compound; symmetry; case; theory; energy to exchange two nearby atoms [eV]
IrIn2; Fddd, No. 70; one indium and one iridium atom with their lattice sites swapped, charge: 0; r2SCAN; 1.48
L21 Ir2MnGa; -; one gallium and one manganese atom with their lattice sites swapped, charge: 0; r2SCAN; 0.36
Ti4Cu2O; Fd-3m, No. 227; one copper and one titanium atom with their lattice sites swapped, charge: 0; r2SCAN; 1.22
BiCuOSe; P4/nmm; Bi and Cu on each other's sites, charge: 0; r2SCAN; 2.97